DFT results

PH4Br (phosphonium bromide) (space group P4/nmm, no. 129), (111)-oriented surface; r2SCAN+rVV10; surface energy: 0.26 J/m²
BaTaO3 (space group Pm-3m, no. 221), (110)-oriented surface; r2SCAN+rVV10; surface energy: 1.66 J/m²